Calculations on an α-In2Se3-type monolayer of Ga2Se3 at the transition state of uniform reversal with its dipole like the polar form's (the polar form is taken with its fourfold metal below and sixfold above, in an applied vertical field D/ε0, positive upward, atoms held fixed) with PBEsol (remark: not checked against measurements) yield an energy at 2 V/nm minus that of the polar form in the same field of 67.69 meV per 5-atom cell.

With PBEsol, we obtain for an α-In2Se3-type monolayer of In2S3 at the transition state of uniform reversal with its dipole opposite to the polar form's (the polar form is taken with its fourfold metal below and sixfold above, in an applied vertical field D/ε0, positive upward, atoms held fixed) (remark: not checked against measurements) an energy at 2 V/nm minus that of the polar form in the same field of -7.64 meV per 5-atom cell.

Calculations on an α-In2Se3-type monolayer of In2Se3 at the transition state of uniform reversal with its dipole like the polar form's (the polar form is taken with its fourfold metal below and sixfold above, in an applied vertical field D/ε0, positive upward, atoms held fixed) with LDA (remark: not checked against measurements) yield an energy at 2 V/nm minus that of the polar form in the same field of 33.47 meV per 5-atom cell.